Simulation summary

| crystal | space group | system | method | remark | result |
|---|---|---|---|---|---|
| bare (100) face of TiN | - | reaction Mo(PhEt)2 → Mo(PhEt)* + PhEt* (Mo(PhEt)2 = bis(ethylbenzene)molybdenum) at a full inhibitor layer of bis(dimethylamino)dimethylsilane (bound by SiMe2(NMe2)2 → SiC4H12N* + C2H6N*; 1.1 per nm²), supercell area 1.78 nm², p<sub>gas</sub> = 10 Pa | transition-state theory on optB88-vdW//r2SCAN+rVV10 | not checked against measurements; a structure isn't fully relaxed; from a constrained structure, not a true saddle; the final products' energy is unknown; with estimated vibrations | base-10 logarithm of the per-site net rate in s⁻¹ at 150 °C, assuming no competing reactions -43.9; base-10 logarithm of the per-site net rate in s⁻¹ at 250 °C, assuming no competing reactions -35.9; base-10 logarithm of the per-site net rate in s⁻¹ at 350 °C, assuming no competing reactions -30.4 |
| the gas-phase dissociative electron attachment e⁻ + InMe(hfac) → InMe⁻ + hfac | - | hfac: hexafluoroacetylacetonato | B2GP-PLYP-D3(BJ)//ωB97X-D3(BJ) | not checked against measurements | thermochemical reaction threshold ΔE(0 K) 2.77 eV |
| Al(tBu)3 adsorbed on hydroxylated α-Al2O3(0001), with 15.3 bridging OH per nm² | - | undissociated, 0.73 molecules/nm² | RPBE-D3//r2SCAN+rVV10 | not checked against measurements; a bond of the surface opens | E<sub>ad</sub> (negative values indicate attraction to the surface) -0.85 eV |
| thermal ALD of CoSi on Co/Si-terminated CoSi(100) from Co(CH2CHCH2)(CO)3, then SiH3N(CH3)2 | - | doses: 10 Pa for 2 s then 100 Pa for 10 s, with 5 s purges | a mean-field microkinetic model on r2SCAN+rVV10//rev-vdW-DF2 (worse than guessing on published processes) | this model missed its lab check; growth from the precursor alone may be false; the model has no sink for the precursor's carbon, so any that stays limits growth; the slab's lower magnetic state isn't used; no growth of CoSi, with solid SiC favoured; that may be false, as this functional puts deposition too far uphill; a gap in growth may be false, as a full layer can jam in the model | net number of Co atoms deposited per unit area per cycle at 300 °C 0.026 atoms/nm²; net number of Si atoms deposited per unit area per cycle at 300 °C 0.053 atoms/nm² |
| H-saturated Si(100)-2×1 (two H per dimer, one on each Si) | - | gain peak (mostly the Si-H stretch of SiH bonded to three Si) in the infrared difference spectrum (after less before, reacting groups only, field normal to the surface, 20 cm-1 line width) of the step Si-H* + RuCp2 → Si-Ru(C5H5)* + CpH, simulation cell of 1.2 nm² | r2SCAN+rVV10 | the product may have lower forms | ω<sub>harm</sub> 2136 cm-1 |
| amorphous In-Zn oxide (In:Zn = 1:3) | - | Zn atom (neighbours O at 2.00, 2.02, 2.12 and 2.39 Å; H at 1.62 Å; nearest metal Zn at 2.81 Å; 1.62 Å from the defect) at an O vacancy holding two H (charge 0; as two H on metals; the missing O was bonded to 1 In and 3 Zn; nearest metals Zn at 2.1 Å, Zn at 2.1 Å, Zn at 2.3 Å, In at 2.3 Å and Zn at 3.2 Å) | r2SCAN | such values missed their lab check; a learned potential made the glass | electric quadrupole interaction constant C_Q(⁶⁷Zn) -16.6 MHz; η (EFG) 0.53 |
| amorphous InGaZnO<sub>4</sub> containing one interstitial N<sub>2</sub> molecule | - | net charge 0, intact N<sub>2</sub> molecule, not metal-bound at either N | r2SCAN | a learned potential made the glass | N–N bond length 1.093 angstrom; harmonic wavenumber of the highest localised defect vibration (host immobilised) 2396 cm-1; mean Bader atomic charge Q<sub>B</sub> of the specified N atoms -0.04 e |
| 3C-SiC | No. 216 | V<sub>Si</sub>–O<sub>C</sub> complex, 3C polytype, charge -1, spin 1/2, about Cs symmetry, nucleus: Si with 4 C at 1.88 to 1.89 Å, 4.63 Å from the atom with the most spin, mean of 2 alike | r2SCAN on HSE06 geometries | the isotropic part lacks core polarization | isotropic hyperfine constant a(²⁹Si) -5.87 MHz; ²⁹Si dipolar hyperfine coupling T (A∥ = a<sub>iso</sub> + 2T) -1.14 MHz |
| gas-phase dissociation GeH3(OMe) → GeH2(OMe) + H | - | - | B2GP-PLYP-D3(BJ)//ωB97X-D3(BJ) | not checked against measurements | BDE(0 K) 3.45 eV |
| acid-hydrolytic rupture of the Si–N linkage of SiH(OH)<sub>2</sub>-NHSiH<sub>3</sub> (a molecular model of silicon nitride) by H<sub>3</sub>O⁺ in aqueous media | - | microsolvated by 3 extra waters, 1 mol/L etchant, associative route | ωB97M-V/SMD//B3LYP-D4 | this method missed its lab check; the vibrations don't confirm a saddle | electronic energy of the first saddle point (Si–O bond formation) measured from the separated reactants -35.7 kJ/mol |
| single Ni atom on freestanding 1H-NbS<sub>2</sub> monolayer with one S vacancy in the top S layer | - | as adsorbed, bottom-side approach | rev-vdW-DF2 | - | Bader charge of Ni 0.23 e; Hirshfeld-partitioned spin magnetization on Ni 0.00 Bohr magnetons; net magnetic moment (spin) 0 Bohr magnetons; shortest nickel–sulfur distance 2.10 angstrom; shortest nickel–niobium distance 2.65 angstrom |
| amorphous phase of In-Ga-Zn-O with 1:1:4 cation stoichiometry | - | Zn atom (bonded to 4 O; 3.49 Å from the defect) at an O vacancy holding one H (charge -1; as H on metal; the missing O was bonded to 1 In and 3 Zn; nearest metals Ga at 1.5 Å, In at 1.8 Å, Zn at 2.5 Å, Zn at 2.6 Å and Zn at 3.3 Å) | HSE06 on r2SCAN geometries | such values missed their lab check; a learned potential made the glass; metals trap two of the electrons, and in HSE06 such forms are almost never as stable as charge +1 | electric quadrupole interaction constant C_Q(⁶⁷Zn) 14.1 MHz |
| surface reaction CH<sub>3</sub>C(CH)CH<sub>2</sub>(ads) + O(ads) → CH<sub>3</sub>C(CH)CH(ads) + OH(ads) on W(110) | - | - | optB88-vdW//rev-vdW-DF2 | not checked against measurements | surface reaction energy ΔE, each adsorbate in its own cell 0.75 eV |
| adsorbed CHCHCHCHCH on Ni(111) | - | - | r2SCAN+rVV10//rev-vdW-DF2 | the same calculation in rev-vdW-DF2 missed its lab check | formation energy ΔE<sub>f</sub> with respect to gaseous CH<sub>4</sub> and H<sub>2</sub> 5.28 eV |
| SiO<sub>2</sub> in the amorphous state | - | one CH4 molecule, bottleneck geometry for a single cell: centre to nearest atom of the empty glass 2.26 Å, ring composition 7 Si and 7 O, shortest guest–glass separation H···O 2.13 Å | PBE0-D3(BJ) on r2SCAN+rVV10 geometries | not checked against measurements; a learned potential made the glass | E<sub>a</sub> for permeation (highest transition state on the easiest route through the glass vs. the free gas) 1.45 eV; percolation barrier for diffusion through the glass, measured from the deepest site 1.69 eV |
| gaseous BiI2⁻ | - | triplet, anion of: bismuth diiodide | ωB97X-D3(BJ) | - | ω<sub>harm</sub> (mode 1 of 4, numbered by increasing wavenumber) 18 cm-1; ω<sub>harm</sub> (mode 2 of 4, numbered by increasing wavenumber) 25 cm-1; ω<sub>harm</sub> (mode 3 of 4, numbered by increasing wavenumber) 116 cm-1; ω<sub>harm</sub> (mode 4 of 4, numbered by increasing wavenumber) 120 cm-1 |
| the reaction AlH2(N(CH3)2)* → AlH(N(CH3)2)* + H* on Al/Rh-terminated RhAl(110) | - | - | harmonic transition-state theory on r2SCAN+rVV10//rev-vdW-DF2 | the same calculation in rev-vdW-DF2 missed its lab check on barriers | log10 k<sub>fwd</sub> (s⁻¹) at 200 °C 12.9; log10 k<sub>fwd</sub> (s⁻¹) at 300 °C 12.9; log10 k<sub>fwd</sub> (s⁻¹) at 400 °C 13.0; log₁₀(k_−1/s⁻¹), reverse step, per site with θ = 1 for each reacting adsorbate, T = 300 °C 12.0; log10 of the reactive sticking coefficient at 300 °C 0.0 |
| gas-phase reaction GeCl3(Me-amd) → GeCl3 + Me-amd | - | Me-amd: N,N'-dimethylacetamidinato | r2SCAN-D4//PBE0-D3(BJ) | not checked against measurements | DH_298 (bond dissociation enthalpy) 293.9 kJ/mol |
| Σ59 (7-13)[11-2] symmetric tilt grain boundary in CsCl-type RuAl | - | - | RPBE | not checked against measurements; may depend on the cell's size | work of separation (W<sub>sep</sub>) 3.11 J/m2 |
| the reaction PO* → O* + P* on Mo(321) | - | - | r2SCAN+rVV10//rev-vdW-DF2 | the same calculation in rev-vdW-DF2 missed its lab check | forward barrier E<sub>a</sub>,fwd, referenced to the adsorbed reactant 0.04 eV |
| gaseous MgH(OMe)⁺ | - | doublet, cation of: hydrido(methoxo)magnesium | ωB97X-D3(BJ) | - | Mg(center)–H(ligand) distance 1.653 angstrom; Mg–O interatomic distance 1.983 angstrom; H–Mg–O angle 179 ° |
| β-Si<sub>3</sub>N<sub>4</sub> | - | point defect Li<sub>Si</sub> | r2SCAN | - | nearest-neighbour Li–N distance, charge state -2 1.86 angstrom; Li off-site displacement, q = -2 0.08 angstrom; nearest-neighbour Li–N distance, charge state -3 1.89 angstrom; Li off-site displacement, q = -3 0.05 angstrom |
| Pt(111), with a quarter layer of O in fcc hollows (2×2) | - | etch step HF(g) → F (on 1 Pt) + H (on 1 O) (HF splitting its H-F bond, starting over Pt and O), 1.07 nm² cell | r2SCAN+rVV10 | its electronic state is in doubt | interatomic F-H distance in the activated complex (bond cleaved by the reaction) 1.03 angstrom; lower bound on the imaginary frequency of the first-order saddle point 118 cm-1 |
| GaAs | F-43m | in tension along [110], other stresses relaxed | PBEsol | - | Cauchy stress at 15% tensile strain 10.8 GPa; Cauchy stress at 17.5% tensile strain 11.6 GPa; Cauchy stress at 20% tensile strain 11.7 GPa; Cauchy stress at 22.5% tensile strain 11.6 GPa; Cauchy stress at 25% tensile strain 11.1 GPa |